* GdFeO3-type O3TiY, (100) surface plane, 11.4 Å film: PBEsol N(E) within ~0.2 eV of E_F 0.304 states/eV per atom, DOS spin polarization near E_F 91.94 %, maximum local spin moment 0.799 μB
* Ag2CuSn [P2_1/m, monoclinic]: PET-MAD-S 1.6 (machine-learned potential) atomic volume 17 Å³ per atom
* Au2Cu9Pt [P-3m1, trigonal]: EAM (force field) (remark: without LO-TO splitting) top zone-centre optical mode 243 cm^-1
* Sn2GeSiO8 [C2/m], neutral Ge-on-Sn antisite, 36-atom cell: HSE06@PBE calculated maximum bandgap in the neighbourhood of the Fermi energy 3.392 eV, calculated energy gap between occupied and unoccupied states 3.392 eV
* orthorhombic PtSi, (001) surface plane, 9.0 Å film: PBEsol (remark: doubtful: it includes the strain energy of another functional's geometry) E_surf 1.7 J/m^2
* γ-BrCu [F-43m, cubic], (110) surface plane, 3.9 Å film: revPBE+U (remark: doubtful: it includes the strain energy of another functional's geometry) E_surf -0.1 J/m^2
* Li2N2Zr [P-3m1, trigonal], (10-11) surface plane, 7.5 Å film: PBE electron affinity 2.4 eV
* MoReS2Se2 [Cm, monoclinic], free-standing 2D crystal, 1 layer: rev-vdW-DF2 N(E) within ~0.2 eV of E_F 0.479 states/eV per atom